We ran BEEF-vdW on a neutral vanadium-on-cobalt antisite defect (4-fold site) in Co4NiVS8 in R3m (28-atom supercell, elemental reference states) (remark: doubtful: it includes the strain energy of another functional's geometry) and found that its E_form is -0.29 eV.